Formula & Symmetry & Method & Result \\
\hline
Ba$_2$PtSn$_6$ & P$\bar{3}$m1 & r²SCAN & field gradient Vzz (Ba) 0.00 ×10²¹ V/m²; field gradient Vzz (Sn) -10.9 ×10²¹ V/m²; field gradient's asymmetry (Sn) 0.18 \\
AuSbPo & C2/c & r2SCAN+rVV10 & field gradient Vzz (Sb) -13.5 ×10²¹ V/m²; field gradient's asymmetry (Sb) 0.89; quadrupole coupling size (Sb) 177 MHz; highest NQR line (Sb) 47.7 MHz; field gradient Vzz (Po) 49.4 ×10²¹ V/m²; field gradient's asymmetry (Po) 0.52 \\
Ti$_4$V$_2$Mo & R$\bar{3}$m & r²SCAN & field gradient Vzz (V) -1.06 ×10²¹ V/m²; field gradient's asymmetry (V) 0.00; quadrupole coupling size (V) 1.34 MHz; highest NQR line (V) 0.287 MHz; field gradient Vzz (Mo) -8.11 ×10²¹ V/m²; field gradient's asymmetry (Mo) 0.00 \\
NbMn$_2$Pt$_9$ & P4/mmm & r²SCAN & field gradient Vzz (Nb) -0.49 ×10²¹ V/m²; field gradient's asymmetry (Nb) 0.00; quadrupole coupling size (Nb) 3.81 MHz; highest NQR line (Nb) 0.636 MHz; field gradient Vzz (Mn) 0.39 ×10²¹ V/m²; field gradient's asymmetry (Mn) 0.00 \\